Computed values

Calculations on a single Rh adatom on H-terminated Si(111) (one H per surface Si atom) (including any reaction with the surface) with rev-vdW-DF2 (remark: the same calculation in r2SCAN+rVV10 missed its lab check; it reacts with the surface, and a lower structure may well be missing) yield a binding energy against the free atom (positive if bound) of 4.82 eV.

With PBEsol, we obtain for an isolated Cu adatom on clean β-Mo2N(001) (unreacted with the surface) (remark: the same calculation in r2SCAN+rVV10 missed its lab check) a binding energy against the free atom (positive if bound) of 3.63 eV.

Calculations on an individual In atom on the (110) surface of Mo (unreacted with the surface) with PBEsol (remark: the same calculation in r2SCAN+rVV10 missed its lab check) yield a binding energy against the free atom (positive if bound) of 3.35 eV.

Calculations on a single Pd adatom on hydroxylated α-Al2O3(0001), with 15.3 bridging OH per nm² (unreacted with the surface) with rev-vdW-DF2 (remark: the same calculation in r2SCAN+rVV10 missed its lab check) yield a binding energy against the free atom (positive if bound) of 1.22 eV.